DFT results

MoSi2 (space group Pnma, No. 62), (101) face by r²SCAN => WF 4.51 eV [expt.: MoSi2 (I4/mmm): work function 4.73 eV]
Ta9Au2 (space group P4/nmm, No. 129), (001) face by r²SCAN => WF 4.86 eV